Simulation summary

monolayer boron phosphide on a polar monolayer of CuInP2Se6, 2×2 on 1×1 cells, the polar layer strained to fit, the polar layer's dipole away from boron phosphide, which lies on its side without the Cu by HSE06-D3(BJ) on r2SCAN+rVV10 geometries (remark: not checked against measurements) → step in the planar-averaged electrostatic potential, upper vacuum minus lower -0.272 V